With r2SCAN meta-GGA, we obtain for Hf3GeO8 (I-42m) a density of 9.43 g/cm³, an energy above competing phases of 12 meV/atom and a cohesive energy of 7.11 eV/atom.
With r²SCAN, harmonic, we obtain for the silver bismuth chloride AgBiCl4 (P2/c) a lowest optical phonon at Γ (negative if imaginary) by r2SCAN of 37 cm⁻¹, a highest phonon at Γ without the LO shift by r2SCAN of 270 cm⁻¹, a lowest phonon among the waves that double the cell (negative if imaginary) by r2SCAN of 22 cm⁻¹, a most imaginary phonon (negative, or 0 if there is none) by r2SCAN of 0 cm⁻¹, a top of the phonon spectrum by r2SCAN of 276 cm⁻¹ and a mean phonon frequency by r2SCAN of 114 cm⁻¹.
Calculations on the (107) surface of Ca-Pd-Cu compound CaPd2Cu (I4/mmm) with r2SCAN meta-GGA yield a work function of 3.4 eV.
With r2SCAN meta-GGA, we obtain for the (110) surface of Ta-Os compound TaOs (Pm-3m) a surface energy of 2.0 J/m².
With DFT (PBEsol), we obtain for the titanium niobium carbide TiNbC2 (R-3m) a bulk modulus of 294 GPa.
Calculations on Ac2CdTl (Fm-3m) with r2SCAN meta-GGA yield a formation energy of -0.4 eV per atom.
Calculations on Al replacing Si in ordered Mg0.5Cd0.5SiP2 (I-4) with the study of a defect (r²SCAN, against HSE06's band edges, with one trapped carrier's self-interaction removed) yield a defect's formation energy in mid-gap, under the growth that favours it of 0.57 eV and a defect's formation energy in mid-gap on its cheapest site, under the growth that favours it of 0.55 eV.
Calculations on the La-Cu-Bi compound La5CuBi3 (P63/mcm) with r2SCAN meta-GGA yield a volume of 32 Å³ per atom.